Calculated properties

According to r²SCAN, CdCuO2 (I-42d) has a net magnetization of 0.25 μB/atom.

At the PBEsol+SOC level, the V-Au compound VAu (P4/mmm) (-1.5% strain applied along the [001] axis) shows a N(E) within ~0.2 eV of EF of 1.360 states/eV per atom and an average band velocity magnitude at EF of 3.152 10⁵ m/s.